alpha-Cu3V2O8 (P-1) / r2SCAN / net magnetic moment μ: 0.00 μB/atom
LuTiO<sub>3</sub> perovskite / r²SCAN+U / net magnetic moment μ: 0.20 μB/atom
Mo<sub>15</sub>S<sub>19</sub> (P6<sub>3</sub>/m, no. 176) / r2SCAN / net magnetic moment μ: 0.03 μB/atom
Lu<sub>3</sub>Ti<sub>4</sub>O<sub>12</sub> (Pnma, no. 62) / r²SCAN+U / net magnetic moment μ: 0.00 μB/atom
Ni(OH)F (R3m, no. 160) / r²SCAN+U+rVV10 / net magnetic moment μ: 0.00 μB/atom
Ba<sub>2</sub>Al (I4/mmm, no. 139) / r²SCAN+rVV10 / net magnetic moment μ: 0.00 μB/atom
Ge<sub>2</sub>MoF<sub>8</sub> (P-1, no. 2) / r²SCAN+U+rVV10 / net magnetic moment μ: 0.18 μB/atom
CaPd3V4O12 (Im-3) / r2SCAN / net magnetic moment μ: 0.20 μB/atom
MnH2C6O4S (C2/c) / r²SCAN+rVV10 / net magnetic moment μ: 0.00 μB/atom
tetragonal CoSe / r²SCAN+rVV10 / net magnetic moment μ: 0.00 μB/atom
Mn<sub>7</sub>C<sub>3</sub> (Pnma, no. 62) / r2SCAN / net magnetic moment μ: 0.00 μB/atom
LiRuCl2F4 (P-421m) / r²SCAN+rVV10 / net magnetic moment μ: 0.00 μB/atom